compound & symmetry & method & mean atomic volume [Å³/atom] \\
\hline
rhombohedral AlInCdO4 & R3m & DFT (PBE) & 12.6 \\